Relaxed structures from a DFT study of Be on Al's site at the As core of the 90° Shockley partial in AlAs (F-43m)

They can include metastable forms and reference structures, such as a clean host or a free molecule. Learned potentials proposed many of the starting structures, and made any amorphous part.

The defect in the dipole's cell (Al287As288Be, charge -1), relaxed in r2SCAN:
576
Lattice="19.6482 -19.728 0.0167 22.0094 19.728 -0.0284 0 0 16.0645" pbc="T T T"
Al 22.733 -16.02 0.012
As 15.681 -13.555 0.01
Al 18.009 -12.731 0.01
As 10.991 -10.264 0.023
As 17.983 -10.267 0.007
Al 20.308 -9.445 0.004
As 20.35 -6.984 0.004
Al 8.612 -6.123 0.017
Al 29.533 -6.148 0.006
As 8.518 -3.667 0.018
Al 3.811 -2.862 0.01
Al 18.222 -2.869 -0.001
Al 1.097 0.418 0.013
Al 7.93 0.404 0.037
As 35.473 2.832 0.011
As 21.203 2.875 -0.005
Al 23.534 3.71 -0.008
Al 37.796 3.709 -0.013
Al 16.691 3.756 -0.001
As 30.653 6.115 0.039
As 16.756 6.198 0.007
As 23.639 6.172 0
Al 19.052 7.001 0.001
Al 25.97 6.985 0.005
Al 32.989 6.973 0.004
As 12.152 9.424 -0.013
As 19.067 9.454 0.007
As 26.002 9.451 0.001
Al 14.453 10.218 0.028
Al 21.366 10.283 -0.003
Al 28.328 10.28 0.012
As 21.322 12.743 -0.007
As 28.3 12.746 -0.005
Al 16.711 13.482 -0.003
Al 23.629 13.568 -0.011
As 23.509 16.027 -0.023
Al 18.874 16.828 -0.022
As 3.434 -0.415 0.071
Al 30.631 3.628 0.096
As 14.424 12.663 0.073
Al 31.853 -3.04 0.218
Al 13.981 0.615 0.25
As 32.46 -0.628 0.739
Al 11.655 0.606 1.359
As 34.762 -0.619 1.748
As 12.263 -3.574 1.858
As 28.846 -0.479 1.93
Al 24.386 0.421 1.924
As 10.971 2.932 1.92
As 16.975 -16.843 2.014
Al 19.289 -16.013 2.018
As 19.175 -13.556 2.015
As 26.066 -13.523 1.989
Al 14.479 -12.759 2.02
Al 21.488 -12.733 2.013
As 14.478 -10.276 2.014
As 21.455 -10.275 2.01
As 28.337 -10.273 1.993
Al 30.648 -9.508 2.002
Al 9.83 -9.397 2.035
Al 16.817 -9.445 2.016
Al 23.764 -9.443 2.008
As 30.631 -7.074 1.997
As 16.862 -6.976 2.02
As 23.796 -6.988 2.006
As 9.844 -6.904 2.023
Al 19.203 -6.158 2.012
Al 26.109 -6.176 1.996
Al 12.195 -6.058 1.953
As 5.029 -3.669 2.026
As 19.346 -3.695 2.015
As 26.205 -3.717 1.991
Al 35.129 -3.051 2.011
Al 28.526 -2.953 1.955
Al 21.694 -2.862 1.992
Al 14.709 -2.815 1.985
As 22.031 -0.41 1.986
Al 17.552 0.408 2.032
Al 39.312 0.431 1.969
As 4.226 2.871 1.999
As 17.773 2.87 2.007
As 24.702 2.875 1.991
Al 34.191 3.584 2.02
Al 20.076 3.703 2.007
Al 27.071 3.668 1.993
Al 6.491 3.757 1.962
Al 13.236 3.796 1.97
As 27.146 6.143 2.008
As 34.15 6.084 2.003
As 13.296 6.231 2.005
As 20.181 6.164 2.01
Al 8.715 7.016 1.955
Al 15.604 6.987 2.015
Al 22.49 6.998 2.008
Al 29.488 6.961 2.049
As 15.61 9.431 2.032
As 29.517 9.449 2.022
As 22.523 9.462 2.008
Al 17.905 10.252 2.015
Al 24.84 10.289 2.008
As 17.864 12.706 2.016
As 24.81 12.755 2.001
Al 20.152 13.547 2.002
Al 27.131 13.595 2.005
As 20.032 16.007 1.988
Al 22.319 16.849 1.984
As 21.983 19.305 1.985
Al 32.922 -6.306 2.121
Al 7.357 -2.79 2.06
As 15.276 -0.42 2.064
Al 4.642 0.425 2.054
As 7.022 -0.342 2.178
As 31.764 2.779 2.153
As 32.87 -3.87 2.252
Al 31.07 0.403 2.468
As 11.798 -0.387 3.675
Al 11.206 -2.758 3.928
As 38.107 -0.424 3.919
Al 27.709 0.405 3.888
Al 35.724 0.412 3.883
Al 9.867 3.786 3.949
As 20.441 -16.851 4.024
Al 22.744 -16.022 4.027
As 15.677 -13.565 4.023
As 22.631 -13.567 4.021
Al 18.006 -12.738 4.022
Al 24.93 -12.74 4.014
As 10.993 -10.273 4.035
As 17.983 -10.276 4.02
As 24.887 -10.289 4.014
Al 20.307 -9.453 4.018
Al 27.191 -9.49 4.006
Al 13.319 -9.399 4.014
As 27.187 -7.052 4.011
As 20.349 -6.993 4.016
As 13.341 -6.909 3.993
Al 29.503 -6.333 4.016
Al 22.668 -6.161 4.011
Al 15.703 -6.121 4.026
Al 8.686 -6.005 4.035
As 29.482 -3.915 3.991
As 36.27 -3.773 4.044
As 15.811 -3.655 4.035
As 22.797 -3.702 4.008
As 8.716 -3.489 4.039
Al 3.79 -2.872 4.025
Al 18.198 -2.853 4.02
Al 25.119 -2.882 3.995
As 3.44 -0.42 4.016
As 25.405 -0.423 3.974
Al 1.119 0.423 3.998
Al 14.096 0.392 4.038
Al 20.929 0.419 4.024
As 28.216 2.835 4.032
As 14.326 2.865 3.964
As 21.216 2.875 4.012
As 35.448 2.857 4.008
As 7.565 3.014 3.996
Al 16.626 3.686 4.006
Al 23.546 3.707 4.002
Al 37.791 3.7 3.987
As 16.723 6.146 4.021
As 9.858 6.231 3.958
As 23.653 6.174 4.011
Al 12.154 7.021 4.005
Al 19.026 6.971 4.016
Al 25.983 6.997 4.013
Al 32.991 6.962 4.019
As 19.053 9.429 4.019
As 12.145 9.458 4.012
As 26.025 9.472 4.012
Al 14.46 10.209 4.046
Al 21.354 10.268 4.016
Al 28.356 10.321 4.022
As 21.313 12.729 4.01
As 28.361 12.809 4.008
Al 16.713 13.498 4.031
Al 23.619 13.558 4.006
As 23.494 16.016 3.994
Al 18.868 16.849 3.984
As 18.586 -0.41 4.079
Al 30.622 3.622 4.149
As 30.649 6.108 4.082
As 14.441 12.644 4.089
Al 31.693 -3.052 4.264
Al 8.046 0.614 4.271
As 31.185 -0.629 4.799
Al 10.368 0.604 5.381
As 28.876 -0.623 5.779
As 34.799 -0.483 5.928
Al 39.294 0.42 5.937
As 10.98 2.937 5.936
As 16.954 -16.852 6.025
Al 19.277 -16.025 6.03
As 19.165 -13.565 6.032
As 26.064 -13.524 6.037
Al 14.513 -12.721 6.031
Al 21.481 -12.743 6.031
As 14.493 -10.25 6.019
As 21.446 -10.284 6.029
As 28.338 -10.276 6.017
Al 23.754 -9.456 6.021
Al 30.647 -9.499 6.043
Al 9.831 -9.401 6.043
Al 16.83 -9.438 6.027
As 16.873 -6.976 6.021
As 23.778 -7.003 6.024
As 9.843 -6.908 6.039
Al 19.211 -6.159 6.024
Al 26.09 -6.214 6.024
Al 12.193 -6.059 6.022
As 26.16 -3.762 6.021
As 5.006 -3.7 6.024
As 19.348 -3.702 6.019
As 12.254 -3.571 6.023
Al 28.471 -3.045 6.005
Al 21.689 -2.867 6.02
Al 35.114 -2.949 6.038
Al 7.321 -2.807 6.029
As 22.045 -0.418 6.027
Al 24.365 0.436 6.004
As 4.217 2.876 6.025
As 17.749 2.865 6.019
As 24.685 2.887 6.02
Al 13.268 3.729 5.98
Al 20.066 3.692 6.015
Al 27.039 3.699 6.02
Al 6.491 3.756 6.03
As 13.289 6.183 6.001
As 20.175 6.156 6.022
As 27.136 6.165 6.03
As 34.196 6.161 6.026
Al 8.717 7.008 5.979
Al 15.592 6.971 6.03
Al 22.488 6.987 6.019
As 22.519 9.451 6.021
As 29.512 9.464 6.037
Al 17.904 10.237 6.028
Al 24.837 10.274 6.02
As 17.871 12.689 6.028
As 24.8 12.738 6.012
Al 20.153 13.552 6.015
Al 27.12 13.572 6.01
As 20.029 16.016 5.997
Al 22.319 16.856 5.999
As 21.999 19.316 5.974
As 30.636 -7.062 6.051
Al 32.937 -6.3 6.111
Al 14.672 -2.793 6.062
As 6.748 -0.409 6.103
Al 4.474 0.414 6.063
Al 17.385 0.417 6.072
Al 34.271 3.694 6.052
Al 29.477 6.983 6.066
As 15.606 9.419 6.052
As 32.898 -3.86 6.199
As 14.997 -0.347 6.185
As 31.942 2.831 6.175
Al 32.582 0.446 6.493
As 10.222 -0.405 7.681
Al 10.84 -2.784 7.936
Al 27.95 0.408 7.924
Al 35.952 0.394 7.89
As 20.431 -16.854 8.041
Al 22.732 -16.022 8.044
As 15.679 -13.557 8.043
As 22.633 -13.561 8.039
Al 18.008 -12.732 8.043
Al 24.924 -12.698 8.031
As 17.98 -10.269 8.04
As 24.899 -10.25 8.032
Al 27.211 -9.452 8.026
Al 13.327 -9.425 8.033
Al 20.306 -9.448 8.038
As 13.371 -6.952 8.009
As 20.345 -6.986 8.038
As 27.229 -7 8.036
Al 22.668 -6.159 8.037
Al 8.612 -6.123 8.05
Al 15.723 -6.146 8.032
As 36.265 -3.797 8.03
As 8.518 -3.667 8.05
As 15.86 -3.69 8.028
As 22.801 -3.696 8.032
Al 3.811 -2.862 8.042
Al 18.224 -2.87 8.035
Al 25.129 -2.869 8.032
As 18.589 -0.427 8.026
As 25.565 -0.419 7.954
As 38.257 -0.435 7.976
Al 1.096 0.417 8.046
Al 20.909 0.421 8.015
As 35.47 2.832 8.044
As 7.629 2.879 8.011
As 21.202 2.875 8.028
As 28.247 2.853 8.008
As 14.406 3.015 8.015
Al 23.533 3.711 8.028
Al 37.795 3.708 8.019
Al 9.885 3.768 7.951
Al 16.691 3.756 8.031
As 9.854 6.211 7.983
As 16.755 6.199 8.039
As 23.639 6.172 8.032
Al 12.159 6.987 8.012
Al 19.052 7.001 8.033
Al 25.97 6.983 8.041
Al 32.989 6.973 8.038
As 12.15 9.427 8.025
As 26.002 9.45 8.035
As 19.066 9.454 8.038
Al 21.366 10.282 8.029
Al 28.328 10.28 8.045
As 21.321 12.743 8.025
As 28.3 12.746 8.027
Al 16.712 13.482 8.031
Al 23.629 13.567 8.021
As 23.508 16.027 8.008
Al 18.872 16.827 8.012
As 10.991 -10.264 8.056
Al 29.54 -6.212 8.058
As 29.594 -3.746 8.066
As 3.433 -0.416 8.103
Al 7.93 0.404 8.07
Al 30.636 3.628 8.137
As 30.653 6.114 8.073
Al 14.452 10.218 8.061
As 14.424 12.664 8.109
Al 31.91 -3.026 8.271
Al 13.981 0.615 8.282
As 32.464 -0.613 8.784
Al 11.655 0.606 9.39
As 34.768 -0.62 9.784
As 12.263 -3.575 9.89
As 16.975 -16.843 10.046
As 19.174 -13.556 10.048
As 26.066 -13.524 10.023
Al 21.488 -12.734 10.046
As 14.478 -10.277 10.047
As 21.455 -10.275 10.043
As 28.336 -10.274 10.031
Al 30.647 -9.509 10.047
Al 16.817 -9.445 10.05
Al 23.763 -9.444 10.044
As 23.794 -6.989 10.042
Al 19.203 -6.158 10.049
Al 26.107 -6.179 10.047
Al 12.195 -6.058 9.985
As 26.202 -3.72 10.04
Al 21.694 -2.863 10.046
Al 14.709 -2.815 10.018
As 28.847 -0.489 9.982
As 22.031 -0.41 10.019
Al 24.385 0.421 9.974
Al 39.313 0.431 10.003
As 4.226 2.871 10.031
As 10.97 2.932 9.952
As 17.772 2.869 10.039
As 24.702 2.875 10.026
Al 20.076 3.703 10.041
Al 27.072 3.666 10.046
Al 6.491 3.757 9.995
Al 13.236 3.796 10.002
As 27.146 6.141 10.045
As 34.149 6.083 10.037
As 13.295 6.232 10.037
As 20.181 6.164 10.042
Al 8.715 7.015 9.989
Al 15.604 6.987 10.047
Al 22.49 6.998 10.042
As 22.523 9.462 10.04
Al 17.905 10.252 10.047
Al 24.84 10.289 10.041
As 17.864 12.706 10.049
As 24.81 12.755 10.033
Al 20.152 13.547 10.034
Al 27.131 13.595 10.037
As 20.032 16.006 10.02
Al 22.319 16.849 10.015
As 21.983 19.304 10.017
Al 19.289 -16.014 10.05
Al 14.478 -12.76 10.053
Al 9.83 -9.398 10.068
As 30.632 -7.076 10.061
As 16.862 -6.976 10.053
As 9.844 -6.904 10.056
As 5.029 -3.669 10.058
As 19.346 -3.695 10.054
Al 35.127 -3.054 10.057
Al 28.523 -2.961 10.11
Al 7.357 -2.79 10.091
As 15.276 -0.42 10.095
Al 4.642 0.425 10.086
Al 17.553 0.408 10.065
Al 34.19 3.583 10.056
Al 29.488 6.96 10.085
As 15.61 9.431 10.064
As 29.517 9.448 10.054
Al 32.922 -6.303 10.158
As 7.022 -0.342 10.21
As 31.764 2.773 10.191
As 32.868 -3.87 10.316
Al 31.066 0.395 10.535
As 11.798 -0.387 11.707
Al 35.725 0.412 11.921
Al 24.931 -12.737 12.047
As 24.889 -10.287 12.048
Al 27.191 -9.481 12.043
Al 13.318 -9.399 12.047
As 13.341 -6.909 12.026
As 22.818 -3.7 12.05
Al 11.206 -2.758 11.96
As 3.44 -0.42 12.049
As 25.408 -0.43 12.008
As 38.108 -0.423 11.953
Al 1.12 0.423 12.031
Al 27.724 0.371 11.975
As 14.327 2.865 11.996
As 21.216 2.875 12.044
As 35.45 2.858 12.042
As 7.565 3.013 12.029
Al 16.626 3.686 12.038
Al 23.547 3.707 12.038
Al 37.791 3.701 12.02
Al 9.867 3.785 11.981
As 9.858 6.23 11.991
As 23.653 6.174 12.044
Al 12.155 7.019 12.04
Al 19.026 6.971 12.048
Al 25.983 6.998 12.048
As 26.025 9.473 12.045
Al 21.354 10.268 12.047
As 21.313 12.729 12.042
As 28.361 12.809 12.04
Al 23.619 13.558 12.038
As 23.494 16.017 12.025
Al 18.871 16.85 12.018
As 20.442 -16.85 12.056
Al 22.744 -16.021 12.059
As 15.678 -13.565 12.055
As 22.631 -13.565 12.054
Al 18.007 -12.737 12.055
As 10.993 -10.274 12.068
As 17.984 -10.275 12.053
Al 20.309 -9.451 12.052
As 20.353 -6.991 12.05
As 27.19 -7.048 12.054
Al 29.493 -6.278 12.065
Al 22.672 -6.156 12.053
Al 15.703 -6.121 12.059
Al 8.685 -6.005 12.067
As 36.276 -3.774 12.082
As 15.809 -3.655 12.068
As 8.715 -3.489 12.071
Al 3.79 -2.872 12.057
Al 18.197 -2.853 12.056
Al 25.157 -2.898 12.087
As 18.586 -0.41 12.112
Al 14.096 0.392 12.069
Al 20.93 0.419 12.06
As 28.222 2.815 12.074
As 16.723 6.146 12.052
As 30.65 6.106 12.115
Al 32.99 6.961 12.052
As 19.053 9.429 12.051
As 12.146 9.455 12.05
Al 14.46 10.21 12.079
Al 28.355 10.321 12.054
As 14.442 12.644 12.123
Al 16.713 13.497 12.065
As 29.413 -3.874 12.169
Al 30.62 3.619 12.187
Al 31.644 -3.061 12.321
Al 8.046 0.614 12.303
As 31.144 -0.643 12.852
Al 10.368 0.603 13.413
As 28.828 -0.783 13.817
As 28.339 -10.275 14.05
Be 28.482 -3.042 14.027
As 34.793 -0.482 13.961
Al 24.371 0.429 14.037
Al 39.294 0.421 13.97
As 10.98 2.936 13.968
Al 13.268 3.727 14.013
Al 20.066 3.692 14.048
As 13.29 6.179 14.033
Al 8.717 7.01 14.012
As 24.8 12.739 14.045
Al 20.153 13.552 14.048
Al 27.12 13.572 14.043
As 20.033 16.016 14.03
Al 22.322 16.857 14.032
As 21.999 19.316 14.006
As 16.956 -16.851 14.058
Al 19.278 -16.022 14.063
As 19.169 -13.561 14.065
As 26.064 -13.524 14.069
Al 14.513 -12.721 14.064
Al 21.485 -12.737 14.063
As 21.454 -10.276 14.061
As 14.494 -10.25 14.051
Al 30.644 -9.49 14.075
Al 9.831 -9.401 14.075
Al 16.83 -9.437 14.059
Al 23.764 -9.439 14.053
As 30.631 -7.058 14.084
As 16.874 -6.976 14.053
As 23.802 -6.985 14.056
As 9.843 -6.908 14.071
Al 32.929 -6.296 14.142
Al 19.211 -6.158 14.057
Al 12.193 -6.059 14.054
Al 26.11 -6.141 14.055
As 5.006 -3.7 14.056
As 19.351 -3.701 14.052
As 26.328 -3.708 14.052
As 12.253 -3.571 14.055
Al 21.696 -2.87 14.053
Al 35.109 -2.948 14.07
Al 7.321 -2.807 14.062
Al 14.67 -2.793 14.095
As 6.748 -0.409 14.135
As 22.047 -0.42 14.059
Al 4.474 0.415 14.095
Al 17.384 0.417 14.104
As 4.217 2.876 14.057
As 17.749 2.865 14.052
As 24.687 2.884 14.052
Al 27.043 3.695 14.053
Al 34.271 3.694 14.085
Al 6.49 3.757 14.062
As 20.175 6.156 14.054
As 27.137 6.163 14.061
As 34.197 6.161 14.059
Al 15.593 6.971 14.062
Al 22.488 6.988 14.051
Al 29.477 6.984 14.098
As 15.607 9.418 14.084
As 22.519 9.451 14.053
As 29.512 9.465 14.068
Al 17.905 10.237 14.06
Al 24.837 10.276 14.052
As 17.873 12.688 14.06
As 32.899 -3.859 14.231
As 14.997 -0.347 14.217
As 31.945 2.83 14.207
Al 32.565 0.436 14.514
As 10.222 -0.405 15.713
Al 27.967 0.376 15.892
Al 35.948 0.394 15.919
As 13.37 -6.952 16.041
As 29.537 -3.693 15.954
Al 25.168 -2.883 16.005
Al 10.839 -2.784 15.969
As 25.569 -0.424 15.987
As 38.255 -0.434 16.008
Al 20.91 0.42 16.045
As 28.251 2.835 16.032
As 7.629 2.879 16.043
As 14.406 3.014 16.048
Al 9.885 3.767 15.983
As 9.854 6.21 16.014
Al 12.16 6.986 16.043
As 20.432 -16.852 16.073
As 22.635 -13.559 16.071
Al 24.925 -12.694 16.062
As 24.903 -10.246 16.063
Al 13.327 -9.425 16.064
Al 27.213 -9.439 16.054
As 27.237 -6.991 16.058
Al 22.673 -6.154 16.06
Al 15.723 -6.146 16.064
As 36.27 -3.798 16.056
As 15.858 -3.69 16.059
As 22.824 -3.694 16.056
As 18.588 -0.426 16.058
